Computed values

At the GGA-PBEsol level, ordered K<sub>0.5</sub>Li<sub>0.5</sub>I (#123) (remark: doubtful: the cell and its end members may not have kept one structure) shows a KI–LiI mixing energy (Fm-3m endmembers as reference) of 107.2 meV atom⁻¹. At the PBE+D3(BJ) level, KLi3I4 (Pm-3m) (remark: doubtful: the cell and its end members may not have kept one structure) shows a KI–LiI mixing energy (Fm-3m endmembers as reference) of 109.7 meV atom⁻¹.